Simulation summary

crystal & symmetry & system & functional & remark & result \\
\hline
(100) BaPt$_2$Ga$_2$ surface & P4/nmm & slab thickness = 4.4 Å & HSE06 & doubtful: it includes the strain energy of another functional's geometry & surface energy γ 0.72 J/m2 \\
Ga3AlP2SbAs & P1 & - & rSCAN & doubtful: it includes the strain energy of another functional's geometry & ΔH$_f$ -0.43 eV atom⁻¹ \\